formula  symmetry  system  functional  remark  mean density of states in a window of roughly ±0.2 eV centred on EF [states/eV per atom]
CrRu3 (100)  Imm2  4.0 Å slab  r2SCAN+rVV10  doubtful: a missing or small moment may come from starting with too little spin, or none  1.329
MgYCu2 (110)  Fm-3m  9.3 Å slab  r2SCAN  -  0.723